According to r2SCAN, a Zn atom (bonded to 4 O; 3.51 Å from the defect) at an O vacancy (charge 0; the missing O was bonded to 1 Ga and 2 Zn; nearest metals Zn at 1.6 Å, Ga at 1.6 Å, Zn at 2.1 Å, Zn at 3.3 Å and Ga at 3.3 Å) in amorphous indium gallium zinc oxide with an atomic ratio of In:Ga:Zn = 1:1:2 (remark: not checked against measurements; a learned potential made the glass; includes a lasting rearrangement of the glass; with the core hole its sign may differ) has an initial-state Zn 1s binding-energy shift (relative to its element's mean in the defect-free film) of -0.26 eV and an initial-state Zn 1s binding-energy shift (relative to the same atom without the defect) of -0.03 eV.
At the r2SCAN level, an O atom (bonded to 4 In; 3.79 Å from the defect) at two interstitial H from a split H2 (charge 0; as one H on metal and a hydroxyl; the metals nearest to either H are In at 1.7 Å, In at 2.7 Å, In at 2.8 Å, In at 2.9 Å and In at 3.2 Å) in In2O3 (amorphous) (remark: not checked against measurements; a learned potential made the glass; includes a lasting rearrangement of the glass; with the core hole its sign may differ) shows an initial-state O 1s binding-energy shift (relative to its element's mean in the defect-free film) of 0.14 eV and an initial-state O 1s binding-energy shift (relative to the same atom without the defect) of 0.11 eV.
At the PBEsol on rescaled r²SCAN geometries level, a suspended 1.22 nm diameter [0001]-oriented nanowire of Cu2Al3 [P-3m1, trigonal] (longitudinal transport at 300 K, one 40-atom Al24Cu16 unit per period) (remark: not checked against measurements) shows a ballistic conductance of 6.95 G₀, a ballistic conductance per cross-sectional area of 0.463 ×10¹⁵ S/m², a ratio to the bulk's ballistic conductance per area of 0.809 and a ratio to the bulk's conductivity (at the same constant relaxation time) of 0.370.
According to HSE06, a W–Mg defect pair (W_In–Mg_Zn) in InGaZnO4 [P2/m, monoclinic] (Ga and Zn ordered in rows, charge +1, spin 1, on the In site with 6 O at a mean 2.19 Å, about C1 symmetry, nucleus: Mg with 5 O at 1.96 to 2.21 Å, part of the defect, 3.57 Å from the atom with the most spin) (remark: sensitive to the k-mesh) has a quadrupole coupling eQVzz/h of ²⁵Mg of 3.54 MHz, a field-gradient asymmetry η of 0.69 and a net spin on the atom (in its Voronoi cell) of 0.001 electrons.
According to r²SCAN ΔSCF on r²SCAN+rVV10 geometries, a C atom (in C6H7; bonded to H and 2 C, and to Al of the surface; one of 4 alike) of reacted Pt(MeCp)Me3 (split into C3H9Pt (on Al) and C6H7 (on Al)) on Al(111) (clean surface) (adsorbed at an areal density of 0.91/nm²) (remark: its lab check passed, but had no case like this; other products may be lower) has a core-level C 1s binding energy (from the Fermi level, calibrated to one measured line) of 284.92 eV.
According to HSE06 on r²SCAN geometries, an O atom (bonded to 1 In, 1 Ga and 1 Zn; to 1 In, 2 Ga and 1 Zn without the defect; 3.85 Å from the defect) at interstitial H (charge -1; as a hydroxyl; nearest metals Ga at 2.5 Å, In at 2.7 Å, In at 2.8 Å, In at 3.2 Å and Ga at 3.2 Å) in amorphous indium gallium zinc oxide with an atomic ratio of In:Ga:Zn = 1:4:1 (remark: such values missed their lab check; a learned potential made the glass; metals trap two of the electrons, and in HSE06 such forms are almost never as stable as charge +1; the sign means little, as η is near 1) has a quadrupole coupling C_Q of ¹⁷O of 4.98 MHz.
According to harmonic transition-state theory on r²SCAN+rVV10//rev-vdW-DF2, the NiSi(010) surface step CH2CHCHC(ad) → CHCHCHC(ad) + H(ad) (Ni/Si-terminated, cell edges b < a < c) (remark: the same calculation in rev-vdW-DF2 missed its lab check on barriers; the surface itself rearranges) has a log10 of the backward rate constant in s⁻¹ (300 °C, per site at unit coverages) of 4.4.
At the LAK on r²SCAN geometries level, a Zn atom (bonded to 4 O at 1.90 to 2.09 Å) in amorphous gallium-zinc oxide (2:1 Ga:Zn) (quenched sample no. 8, free of defects) (remark: such values missed their lab check; a learned potential made the glass) shows a quadrupole coupling C_Q of ⁶⁷Zn of 25.8 MHz.
According to r²SCAN+rVV10 on rev-vdW-DF2 geometries, an ordered monolayer of the amine C4H11N (R-NH2 → RNH2*, R = butyl) on uncovered β-Mo2N (001) surface (5.54 molecules/nm², 1 per cell) (remark: this kind of calculation missed its lab check; r2SCAN+rVV10's magnetism here may be an artefact; such changes were mostly too negative) has a change in work function on coating of -2.53 eV.
At the r2SCAN level, a Mg atom occupying a Hf lattice site (Mg_Hf) in HfO2 [Pca21, orthorhombic] (M_tot = 1 μ_B at q = -1, M_tot = 0 μ_B at q = -2) (remark: one charge is never the lowest (negative U); such barriers missed their lab check, and real ones can be far lower) shows a classical capture barrier from the configuration-coordinate curves (electron capture at charge -1) of 2.17 eV.
At the HSE06 on r²SCAN geometries level, an In atom (bonded to 6 O; 2.61 Å from the defect) at interstitial H (charge +1; as a hydroxyl; nearest metals Ga at 2.3 Å, In at 2.6 Å, Ga at 2.7 Å, In at 2.9 Å and In at 2.9 Å) in amorphous In-Ga oxide (In:Ga = 1:5) (remark: such values missed their lab check, which had only other elements; a learned potential made the glass) shows a quadrupole coupling C_Q of ¹¹⁵In of -164 MHz.
At the rev-vdW-DF2 level, the band of the antisymmetric C-H stretch of CH3 bonded to two Rh (one mode per cell) at the reacting site after the step AlMe3 → AlMe2* + Me* on Rh(111) (clean) (A_cell = 1.0 nm²) (remark: the product may have lower forms) shows a mean length of the stretching bonds of 1.104 Å.
According to r2SCAN, a H–S defect pair (H_i–S_N) in c-BN (charge 0, C3v symmetry, local vibrational mode: the 2nd highest of 2, a bend or wag of H across its bond to B, 2-fold degenerate) has a share of the mode's kinetic energy (on the defect's H) of 0.94.
At the rev-vdW-DF2 level, a stack of WS2, MoS2 and WS2 (bottom to top) in AbA BcB CbC stacking (sites lettered from the bottom, anions in capitals, strained to a common lattice) (remark: not checked against measurements; this method probably binds layers somewhat too strongly) shows an interlayer binding energy (per interface) of 22.72 meV/Å².
At the r2SCAN level, t-ZrO2:Sc (P42/nmc) with 12.5% Sc on the cation sublattice and 3.12% charge-compensating V_O on the O sublattice (epitaxially strained to the (001) plane of the polar phase at -2% biaxial strain, in its own lowest-energy orientation, single Zr28Sc4O62 SQS) (remark: not checked against measurements) shows a mean optical permittivity of 4.98.
According to LAK on r²SCAN geometries, an O atom (bonded to 4 Ga at 1.89 to 2.04 Å) in amorphous gallium-zinc oxide (5:1 Ga:Zn) (quenched sample no. 8, free of defects) (remark: such values missed their lab check; a learned potential made the glass) has a quadrupole coupling C_Q of ¹⁷O of 1.58 MHz.
At the r²SCAN+rVV10 level, one Br atom on free-standing single-layer 1H-WSe2 with an opposite-face Se divacancy of minimal separation (translocation transition state) (remark: bonds of the sheet break open; new bonds form within the sheet; an electronic state is unsure) shows a net spin moment of 1 μB.
According to transition-state theory with Eckart tunneling on CCSD(T)//ωB97X-D3(BJ), the formation of RhH2(PH2)(CO)3 from RhH(CO)3 and PH3 by gas-phase oxidative addition (remark: the same calculation in ωB97M-V missed its lab check on rates; may be far slower at low pressure; its basis overbinds saddles with such heavy atoms, so the barrier is probably too low) has a log10 of the rate constant in cm³ molecule⁻¹ s⁻¹ (100 °C, high-pressure limit) of -14.0, a log10 of the rate constant in cm³ molecule⁻¹ s⁻¹ (200 °C, high-pressure limit) of -13.9, a log10 of the rate constant in cm³ molecule⁻¹ s⁻¹ (300 °C, high-pressure limit) of -13.8 and a log10 of the rate constant in cm³ molecule⁻¹ s⁻¹ (400 °C, high-pressure limit) of -13.7.
According to r²SCAN+rVV10//rev-vdW-DF2, NH2 on Cp-precovered Ir(111) (1.9 Cp/nm²) (lateral cell area: 1.61 nm²) (remark: the same calculation in rev-vdW-DF2 missed its lab check on clean surfaces; the layer rearranges into a lower form than its reference) has a formation energy (against NH3(g) and H2(g)) of -0.30 eV.
At the DLPNO-CCSD(T)/CBS//B3LYP-D4 plus ωB97M-V/SMD solvation level, the aqueous cleavage of the Si-Si bond of SiH2(SiH3)-SiH3 (a cluster model of silicon) by OH⁻ (1 further explicit water, etchant at 1 mol/L, associative path) (remark: this method missed its lab check; the vibrations don't confirm a saddle; with so few waters the barrier may be far off) shows a Gibbs energy barrier at 25 °C (largest rise from the reactants or any minimum reached first) of 38.5 kJ/mol and a log10 of the Eyring rate per bond in s⁻¹ (25 °C, 1 mol/L of etchant) of 6.0.
According to RPBE on rescaled r²SCAN geometries, F trapped at a vacancy in Au [Fm-3m] (vacancies in equilibrium, under 1 bar of F2, if no compound forms) (remark: not checked against measurements; it has a very soft mode at the vacancy, so its vibrations are rough; beyond the dilute limit, so only a formal value) has a log10 of the solubility in F atoms per host atom (100 °C) of 7.3, a log10 of the solubility in F atoms per host atom (400 °C) of 3.0 and a log10 of the solubility in F atoms per host atom (800 °C) of 1.2.
At the HSE06 ΔSCF on r²SCAN+rVV10 geometries level, a Si atom (in C2H5OSi; bonded to O, and to 3 O of the surface) of the adsorbed product of the step O-H* + (O)2Si(OEt)2* → (O)3Si(OEt)* + EtOH (earlier: Si(OEt)4 binds at O-H and loses OEt as EtOH, then the grafted group loses OEt as EtOH to another O-H) on amorphous SiO2 with 4.1 OH per nm² (coverage 0.69 per nm²) (remark: its lab check passed, but had no case like this; one small patch, and a learned potential made the glass; the surface is metastable, as it has a lower form; the product may have lower forms) shows a core-level Si 2p3/2 binding energy (from the vacuum level of the adsorbate-free surface, calibrated to one measured line) of 108.84 eV and a core-level Si 2p3/2 binding-energy shift (relative to the substrate's own line) of -0.07 eV.
According to HSE06, a Zr–Y defect pair (Zr_Al–Y_Al) in AlN (charge 0, spin 1/2, about Cs symmetry, nucleus: Al with 4 N at 1.84 to 1.90 Å, 5.59 Å from the atom with the most spin, mean of 2 alike) (remark: rough, as it's sensitive to the k-mesh; the isotropic part lacks core polarization) has an isotropic ²⁷Al hyperfine coupling a of 4.00 MHz and an axial ²⁷Al hyperfine coupling b (A∥ = a + 2b) of 0.25 MHz.
According to HSE06 on r²SCAN geometries, an In atom (neighbours O at 2.06, 2.08, 2.10, 2.15 and 2.26 Å; nearest metal Zn at 3.05 Å; 2.67 Å from the defect) at interstitial H (charge +1; as a hydroxyl; nearest metals Zn at 2.5 Å, In at 2.6 Å, In at 2.7 Å, Zn at 2.9 Å and In at 3.1 Å) in amorphous In-Ga-Zn oxide (In:Ga:Zn = 2:1:2) (remark: such values missed their lab check, which had only other elements; a learned potential made the glass) has a quadrupole coupling C_Q of ¹¹⁵In of 198 MHz and a field-gradient asymmetry η of 0.75.
At the r2SCAN level, an O atom (bonded to 3 Ga; 3.86 Å from the defect) at an O vacancy (charge +2; the missing O was bonded to 1 In and 2 Ga; nearest metals In at 2.1 Å, Ga at 2.2 Å, Ga at 2.4 Å, Ga at 3.0 Å and Ga at 3.7 Å) in amorphous indium-gallium oxide (1:2 In:Ga) (remark: not checked against measurements; a learned potential made the glass; includes a lasting rearrangement of the glass; without the cell's charged background, about 0.2 eV higher per unit of positive charge; with the core hole its sign may differ) shows an initial-state O 1s binding-energy shift (relative to its element's mean in the defect-free film) of 0.67 eV and an initial-state O 1s binding-energy shift (relative to the same atom without the defect) of 0.44 eV.
According to r²SCAN+rVV10, the reaction SiH2(g) + NH2* → NH(SiH3)* (insertion in a surface bond) at a surface In atom on H-terminated InN(0001) apart from the reaction site (θ_H = 0.75 ML, neighbouring In site occupied by H, cell area 1.30 nm²) (remark: the surface rearranged as it relaxed) has a Si-N distance at the transition state (a bond that the reaction forms) of 1.82 Å, a Si-H distance at the transition state (a bond that the reaction forms) of 1.58 Å, a N-H distance at the transition state (a bond that the reaction breaks) of 1.47 Å and a lower bound on the transition state's imaginary frequency of 1526 cm-1.
According to PBEsol ΔSCF on r²SCAN+rVV10 geometries, a surface Zr atom (bonded to 6 O, and to F of the adsorbate; 1.6 Å below the adsorbate-free surface's top heavy atom) beside intact adsorbed SF6 on hydroxylated monoclinic ZrO2(-111), with 4.5 bridging OH per nm² (coverage 0.75 per nm²) (remark: its lab check passed, but had no case like this; its calibration, in a metal, may not carry over; less sure for a transition metal in a compound) has a core-level Zr 3d5/2 binding energy (from the vacuum level of the adsorbate-free surface, calibrated to one measured line) of 185.61 eV.
At the PBEsol (partly with r²SCAN force constants) + T-matrix level, substitutional Rh (Rh_Ge) in Ge (charge state -1) (remark: not checked against measurements; rough, as its electronic state depends on the k-points; the host's gap nearly or wholly closes in this functional; the force constants are rough; sensitive to a small gap between the defect's levels) shows a lowest resonant phonon-scattering frequency (sharp or broad, from the scattering phase shifts) of 0.70 THz.
According to r²SCAN+rVV10//rev-vdW-DF2, the dissociation of SiH2N(C(CH3)(NCH3))(CH3)* into Me-amd* and SiH2* on Co/Si-terminated CoSi2(110) (Me-amd: N,N'-dimethylacetamidinate) (remark: the same calculation in rev-vdW-DF2 missed its lab check) has an activation barrier from the adsorbed reactant of 0.50 eV.
At the r²SCAN+rVV10//rev-vdW-DF2 level, bond scission in adsorbed CH3CH(CH3)OH yielding CH3CH(CH3)O* + H* on the Si/Ti-terminated (131) plane of the C54 polymorph of TiSi2 (Miller indices for a < b < c) (remark: not checked against measurements) shows a reaction energy (each species adsorbed separately) of -0.65 eV.
According to r²SCAN ΔSCF on HSE06 geometries, a Si atom (bonded to 4 O at 1.59 to 1.65 Å; 2.5 Å from the defect's centre; 2.6 Å into the amorphous SiO2 from the interface) at interstitial O (charge 0; 1.6 Å into the amorphous SiO2 from the interface) in a stack of amorphous SiO2 on amorphous InGaZnO4 (remark: atoms' shifts narrowly missed their lab check; one small model of the interface; the frozen core made Si's shifts 12% too large in test molecules) has a core-level Si 2p binding-energy shift (relative to the mean line inside the amorphous SiO2 without the defect) of 0.14 eV.
At the r²SCAN on r²SCAN+rVV10 geometries level, the reaction Ge-Se + H2O → Ge-OH + H-Se of one molecule with one Ge-Se bond in amorphous phase of GeSe (single 2.52 Å bond picked for low TS energy, attacked Ge 3-fold coordinated by Se, leaving Se 2-fold coordinated by Ge, bond angle at that Se 89°) (remark: not checked against measurements; a learned potential made the glass) shows an energy of the molecule beside the bond before it reacts (relative to the free gas and the empty glass) of -0.19 eV.